Calculated properties

| crystal | space group | case | functional | workfunction [eV] |
|---|---|---|---|---|
| (112̄0)-oriented Ti₄AuC₂Sb surface | P6̄m2, No. 187 | 7.8-Å-thick slab | r²SCAN+SOC | 3.96 |
| (110)-oriented Rh₈Al surface | I4/mmm, No. 139 | 11.3-Å-thick slab | r²SCAN+D3(BJ) | 4.93 |
| (112̄0)-oriented Zr₂Ni₃Sn₂ surface | R3m, No. 160 | 4.3-Å-thick slab | GGA-PBEsol | 4.12 |
| (100)-oriented Ti₅Si surface | Cmmm, No. 65 | 5.9-Å-thick slab | GGA-PBEsol | 4.02 |
| (101̄1)-oriented Co₃Ge₂ surface | R3̄m, No. 166 | 8.3-Å-thick slab | GGA-PBEsol | 4.59 |
| (001)-oriented Mn₃Ni₂ surface | P4/mmm, No. 123 | 7.6-Å-thick slab | r²SCAN+rVV10 | 4.07 |
| MgSc3In | Cmcm | (010) surface, 10.3 Å film | r2SCAN meta-GGA | 3.14 |
| (110)-oriented Pt₃AgGa₂ surface | P4/mmm, No. 123 | 8.1-Å-thick slab | r2SCAN meta-GGA | 4.83 |